Simulation summary

According to r2SCAN, C hopping between interstitial positions in TiSi [#62] (rate-limiting transition state for 3D diffusion, C with 2 Ti and 3 Si neighbors) has a shortest C-Ti distance of 1.92 Å, a shortest C-Si distance of 1.95 Å, a distance of C from the nearest ideal Ti site of 1.60 Å and a length of C's hop of 3.26 Å.